DFT results

[hybrid DFT (HSE06)] zinc-blende GaP in F-43m, Mn on Ga's site, charge 0, spin 2, about C3v symmetry, nucleus: Mn with 4 P at 2.40 to 2.42 Å, part of the defect and with the most spin (remark: transition-metal guests' couplings missed their lab check; the orbital term is left out, and may be large): lowest-magnitude ⁵⁵Mn principal HFCC A_ii = -66.1 MHz, manganese-55 hyperfine tensor eigenvalue with the second-largest absolute value = -66.1 MHz, ⁵⁵Mn hyperfine matrix eigenvalue with the largest absolute value = -90.8 MHz, core-polarization contribution to the ⁵⁵Mn isotropic hyperfine constant = -267 MHz